[transition-state theory on rev-vdW-DF2//r2SCAN+rVV10] amorphous SiO2 with 4.1 OH per nm², MoO2Cl2 adsorbed on a full inhibitor layer of (dimethylamino)trimethylsilane (bound by SiMe3(NMe2) + H* → SiC3H9* + C2H7N; 2.8 per nm²), less one molecule per cell,, 1.45 nm² cell, gas at 10 Pa (remark: not checked against measurements; one patch of a glass that a learned potential made; the slab has a lower form; with estimated vibrations): log10(equilibrium coverage) of the molecularly adsorbed species at 400 °C, as a fraction of sites and with reactions neglected = -10.5